At the r2SCAN+rVV10 level, KMnFeP2 in Cmme shows a largest atomic magnetic moment of 3.53 μB and a magnetization of 0.00 T.

According to r2SCAN+D4, NbBr3 in Pmmn has a largest atomic magnetic moment of 0.60 μB, a magnetization of 0.00 T and an energy by which FM order is favored over the best competing order of -6 meV per magnetic atom.

According to r2SCAN+U, KMoF4 in P21/c (remark: the magnetic order is undecided) has a largest atomic magnetic moment of 1.70 μB, a magnetization of 0.00 T and an energy by which FM order is favored over the best competing order of -0.2 meV per magnetic atom.

At the r²SCAN level, Na8UP in P4/nmm shows a largest atomic magnetic moment of 2.37 μB and a magnitude of the spin polarization at the Fermi level of 15 %.